| Compound | System | Method | Remark | Areal density of contacts from the film's Hf to the electrode's Ru [per nm²] | Shortest length of contacts from the film's Hf to the electrode's Ru [Å] | Mean length of contacts from the film's Hf to the electrode's Ru [Å] |
|---|---|---|---|---|---|---|
| shorted metal-ferroelectric-metal structure of Pca2_1 Hf0.5Zr0.5O2(111) with Ru(0001) as top and bottom electrodes | 6 cation planes thick, ordered alloy, at +1% biaxial strain, hcp Ru strained to fit the film, abrupt single-domain model, polarization counted from cubic fluorite, at the interface that the polarization points toward | r2SCAN+rVV10 | not checked against measurements | 13.0 | 3.01 | 3.29 |